First-principles data

Task: estimate the BLYP result for rhombohedral Zr3O (space group #167).
Answer: density of states within about 0.4 eV of the Fermi energy 0.658 states/eV per atom

Q: What does PBEsol give for the (100) face of monoclinic Ge6Si (space group #12) (16.3 Å layer with hydrogen surface passivation)?
A: The conduction band minimum below the vacuum level is 3.9 eV.

Q: What does RPBE give for a sheet of ZrSe2?
A: The ω_max(Γ) of the simulation cell is 244.4 cm⁻¹.

Task: estimate the PET-OMat-S+D3(BJ) (machine-learned potential) result for rhombohedral BiSbSe3 (space group #160).
Answer: average volume per atom 27 Å³ per atom

Q: What does PBEsol give for the (100) face of tetragonal Zn3STe2 (space group #119) (6.3-Å-thick slab) (remark: doubtful: it includes the strain energy of another functional's geometry)?
A: The specific surface energy is 0.4 J m⁻².

Q: What does r2SCAN give for the (001) surface of WMo (space group Imma) (17.8 Å film)?
A: The average nearest-neighbor distance is 2.701 Å, the film thickness t from the outermost nuclear positions is 15.59 Å and the shortest interatomic distance is 2.636 Å.

Q: What does SevenNet-l3i5 (machine-learned potential) give for Ir substituting for Ru in Ru (space group Fm-3m) (1 in 27)?
A: The energy of substitution is -0.3 eV.

Task: estimate the PET-OMat-S+D3(BJ) (machine-learned potential) result for the (010) face of orthorhombic ZnSb (space group #61) (11.7-Å-thick slab).
Answer: specific surface energy 0.6 J m⁻²

Task: estimate the PBEsol result for In incorporated on the Si sublattice (site 2 of 4) in monoclinic Zr3TiSi4 (space group #6) (1/16 substitution).
Answer: density of states within about 0.4 eV of the Fermi energy 0.365 states/eV per atom

Task: estimate the r2SCAN result for a substitutional Pt impurity in face-centered cubic Pd (1/27 substitution) (remark: doubtful: it includes the strain energy of another functional's geometry).
Answer: energy of substitution -0.1 eV

Q: What does r²SCAN+D4 give for a neutral O interstitial in trigonal GaAl5N6 (space group #156) (48-atom cell, chemical potentials of the pure elements) (remark: doubtful: it includes the strain energy of another functional's geometry)?
A: The defect formation energy is 1.3 eV.

Task: estimate the r2SCAN result for hexagonal RbTiPBr2 (space group #187).
Answer: density of states within about 0.4 eV of the Fermi energy 0.269 states/eV per atom

Q: What does LDA give for the (010) face of monoclinic GeSiO4 (space group #14) (8.6-Å-thick slab)?
A: The valence band maximum below the vacuum level is 8.7 eV.

Q: What does PBEsol give for the (110) face of orthorhombic CoNiB2 (space group #38) (4.1-Å-thick slab)?
A: The conduction band minimum below the vacuum level is 5.4 eV.

Task: estimate the HSEsol result for the (11-20) surface of InAlAsBi (space group R3m) (20.1 Å film).
Answer: conduction band minimum below the vacuum level 4.2 eV

Task: estimate the PBE result for CuAu-type InGaAs2.
Answer: average volume per atom 27 Å³ per atom

Task: estimate the PBEsol result for the (110) surface of Fe2CoNi (space group Pmmm) (6.1 Å film).
Answer: work function 5.0 eV

Task: estimate the PBEsol result for S incorporated on the Br sublattice in hexagonal Tl3ClBr2 (space group #187) (1/8 substitution) (remark: doubtful: the moment doesn't fit the electron count, so bands are partly filled on this k-mesh).
Answer: calculated widest band gap in the vicinity of the Fermi level 1.443 eV and calculated occupied-unoccupied gap 0.000 eV

Task: estimate the PBE+D3(BJ) result for a neutral missing W atom (next to 6 Te) in hexagonal WSeTe (space group #187) (simulation box of 24 atoms).
Answer: average displacement of first-nearest-neighbor atoms away from the defect site -0.119 Å and maximum displacement of a host atom from its unrelaxed position 0.134 Å

Task: estimate the r2SCAN result for the (010) face of monoclinic Zr2SiGe (space group #11) (3.9-Å-thick slab).
Answer: density of states within about 0.2 eV of the Fermi energy 0.549 states/eV per atom

Task: estimate the LDA result for the (0001) face of corundum-type In2O3 (7.4-Å-thick slab) (remark: doubtful: it includes the strain energy of another functional's geometry).
Answer: specific surface energy 1.2 J m⁻²

Q: What does PET-OMat-S (machine-learned potential) give for a neutral Se-on-W antisite defect in hexagonal NbWSe4 (space group #187) (24-atom cell, chemical potentials of the pure elements) (remark: doubtful: it includes the strain energy of another functional's geometry)?
A: The defect formation energy is 4.2 eV.

Task: estimate the PBE result for the (100) surface of NbWO4 (space group Cmmm) (7.0 Å film).
Answer: average nearest-neighbor distance 1.952 Å, film thickness t from the outermost nuclear positions 6.938 Å and shortest interatomic distance 1.876 Å

Task: estimate the r2SCAN result for O incorporated on the N sublattice (site 5 of 5) in monoclinic Ta4W2CN5 (space group #6) (1/10 substitution).
Answer: density of states within about 0.4 eV of the Fermi energy 0.320 states/eV per atom